Q: What does HSE06 ΔSCF on r2SCAN+rVV10 geometries give for a surface Zr atom (bonded to 6 O; 1.8 Å below the adsorbate-free surface's top heavy atom) beside intact adsorbed GaEt3 on hydroxylated monoclinic ZrO2(-111), with 4.5 bridging OH per nm² (coverage 0.75 per nm²) (remark: its lab check passed, but had no case like this; its calibration, in a metal, may not carry over; a bond of the surface opens; less sure for a transition metal in a compound)?
A: The core-level Zr 3d5/2 binding energy (from the vacuum level of the adsorbate-free surface, calibrated to one measured line) is 186.19 eV.